First-principles data

monolayer PtS2 on Bi(01-12) was studied in r2SCAN+rVV10, where its spacing equals 3.133 Å and its change of vacuum level on adding the sheet equals 0.833 eV. monoclinic V2NaK3Cl9 in No. 12 was studied in HSE06 hybrid DFT, where its calculated least direct gap equals 0.54 eV. tetragonal Ga2PdRh4Sc in No. 123 was studied in r2SCAN with spin–orbit coupling, where its magnetic anisotropy constant equals 0.35 MJ/m³ and its magnetic anisotropy energy equals 0.050 meV per magnetic atom. KTlRuO4 in P-1 was studied in r2SCAN+rVV10, where its sizes of spin moments (with spin-orbit coupling, Ru) equals 0.77 μB. Within HSE06 hybrid DFT, hydrogen at an interstitial site in B1 PbTe is found to have a transition level above valence band (+1/-1) of 0.84 eV and a transition level below conduction band (+1/-1) of 0.31 eV. Within HSE06 with spin–orbit coupling, p-type carriers in monoclinic double perovskite MoCaSr2O6 (remark: The holes are so heavy that they may hop rather than move in bands, which the calculation assumes) is found to have a highest power factor over relaxation time (300 K) of 13 ×10¹⁰ W/(m K² s), a highest power factor over relaxation time (600 K) of 14 ×10¹⁰ W/(m K² s) and a highest power factor over relaxation time (900 K) of 16 ×10¹⁰ W/(m K² s). Rb2TcBr2Cl4 in I4/mmm was studied in r2SCAN with spin–orbit coupling, where its orbital moments (spins along c, Tc) equals -0.027 μB, its orbital moments (spins along c, Br) equals 0.005 μB and its orbital moments (spins along a, Tc) equals 0.009 μB. Within r2SCAN+rVV10, cubic In2O3(100) covered by cubic RbCl(100) is found to have a work of separation of 0.60 J/m² and an interface dipole of -1.81 eV. A gallium self-interstitial in hexagonal GaSr3N3 in No. 176 (at the defect's most favorable μ limit) was studied in r2SCAN with HSE06 band edges (remark: further charges may be stable), where its formation energy with Fermi level at valence band top (charge +3) equals 0.63 eV. rhombohedral CrV3Ti2 in No. 166 was studied in r2SCAN with spin–orbit coupling, where its orbital moments (spins along c, Cr) equals -0.013 μB and its orbital moments (spins along a, Cr) equals -0.008 μB. monoclinic Zn2CdSe3 in No. 9 was studied in r2SCAN+rVV10, where its rms displacement along one axis at 0 K (Cd) equals 0.046 Å, its rms displacement along one axis at 0 K (Zn) equals 0.049 Å and its rms displacement along one axis at 0 K (Se) equals 0.043 Å. Au-197 Mossbauer data on orthorhombic AuPdFe in No. 63 was studied in r2SCAN meta-GGA, where its quadrupole splitting (Au) equals -0.30 mm/s, its field gradient Vzz (Au) equals -2.72 ×10²¹ V/m² and its field gradient's asymmetry (Au) equals 0.40.